Simulation summary

With rev-vdW-DF2, we obtain for the lead selenide PbSe (space group Cmcm, no. 63) (+1.2% [100] uniaxial strain) an energy difference ΔE with respect to the unstrained lattice of 0.622 meV/atom and a uniaxial tensile stress (negative in compression) of 0.589 GPa. Calculations on RbCaScN2 (space group P-4m2) with MACE-MPA-0 (machine-learned potential) (remark: without LO-TO splitting) yield a highest Γ-point phonon frequency of 499 cm^-1. With PBE+D3(BJ), we obtain for P$_{2}$S$_{3}$ (space group C2/m, no. 12) a softest optical mode frequency at q = 0 (negative if unstable) of 59.17 cm^-1. Calculations on the palladium bismuth arsenide Pd$_{2}$BiAs (space group P$\bar{6}$m2, no. 187) (in the Pd$_{2}$BiSb lattice) with GGA-PBE yield a DOS at the Fermi level of 0.569 states/eV per atom and a ⟨v$_{F}$⟩ of 6.731 10⁵ m/s. Calculations on Sn$_{2}$CS$_{2}$ (space group I4/mmm, no. 139) with optB88-vdW (remark: doubtful: it includes the strain energy of another functional's geometry) yield a ΔH$_{f}$ of 0.49 eV/atom. Calculations on chalcopyrite CuGaS2 (space group I-42d) (started as Cc) with PET-OMat-S (machine-learned potential) yield a ΔH$_{f}$ of -0.58 eV/atom. When Bi2Te3 (R-3m) is measured, the formation enthalpy is -77.4 kJ/mol (298 K). Calculations on the bismuth telluride Bi$_{2}$Te$_{3}$ (space group R$\bar{3}$m, no. 166) with SevenNet-l3i5+D3(BJ) (machine-learned potential) yield a ΔH$_{f}$ of -0.25 eV/atom. Calculations on the indium aluminum nitride In$_{5}$AlN$_{6}$ (space group Cm, no. 8) (P = 2.5 GPa) with GLLB-SC yield a calculated E$_{g}$^dir of 0.948 eV. With GGA-PBE, we obtain for the lanthanum scandium nitride LaSc$_{3}$N$_{4}$ (space group Cmmm, no. 65) (in the YSc$_{3}$N$_{4}$ lattice) an average nearest-neighbor distance ⟨d$_{NN}$⟩ of 2.257 angstrom and an average La-site bond length (6 nearest neighbors) of 2.418 angstrom. Calculations on the indium gallium nitride InGa$_{2}$N$_{3}$ (space group P3m1, no. 156) with PET-OMat-S+D3(BJ) (machine-learned potential) yield a Hill shear modulus of 83.30 GPa, a Young's modulus E in the Hill approximation of 211.2 GPa, an elastic modulus C$_{11}$ of 276.2 GPa, an elastic modulus C$_{12}$ of 88.77 GPa, an elastic modulus C$_{13}$ of 75.89 GPa and an elastic modulus C$_{33}$ of 333.9 GPa. With GGA-PBEsol, we obtain for Hf3V3Al6C10 (space group P-3m1) (-1.5% biaxial strain in the (0001) plane) a strain perpendicular to the (0001) plane of 0.922 %. Calculations on the barium copper manganese oxide BaCu$_{3}$Mn$_{4}$O$_{12}$ (space group Im$\bar{3}$, no. 204) with r²SCAN yield a maximum spin magnetic moment on a single atom of 3.480 μ_B.